r2SCAN gives TlHfS2Cl [P21/m] (-3% uniaxial strain along [010]) (remark: without LO-TO splitting) a highest zone-center phonon of 341 cm⁻¹.
r²SCAN+D3(BJ)-ATM predicts that KNaAsH [P3m1] has a static dielectric constant of 11.0.
HSE06 gives tetragonal Ba₂SeH₂ [No. 139] (under biaxial strain of -0.5% in the (100) plane) (remark: without LO-TO splitting) a highest zone-center phonon of 862 cm⁻¹.
HSE06 predicts that Zn2Cd3S3Te2 [C2] (remark: doubtful: it includes the strain energy of another functional's geometry) has an energy of mixing from Zn5S3Te2 and Cd5S3Te2 in the C2 structure of 9.411 meV/atom.
PBEsol predicts that hexagonal Au₅Si [No. 189] has a density of states within about 0.2 eV of the Fermi level of 0.345 states/eV per atom.
PBEsol gives orthorhombic Nb₂W₂C₃ [No. 44] a bulk modulus of 312 GPa.
HSE06 gives KTlInBr3 [Imm2] a calculated band gap of 3.03 eV.
PET-OMat-S (machine-learned potential) gives MgScIrGe [F-43m] a formation energy of -0.52 eV per atom.